| compound | case | theory | remark | log10 of the forward rate per second (at 125 °C) | log10 of the forward rate per second (at 400 °C) |
|---|---|---|---|---|---|
| Si(001) surface covered with Si$_{4}$O$_{5}$N$_{2}$ | Si dangling bond (backed by three Si, a model of the Pb1 centre) near the interface, 1.0 Å into the Si from interface 2, total charge 0, reaction: Si-F → bare Si + F in a nearby bond | HSE06 + transition-state theory with a kT/h prefactor | one path at one site in one model; the bonds that change differ from those named; may include a change elsewhere in the stack; not checked against measurements | -17.8 | -5.0 |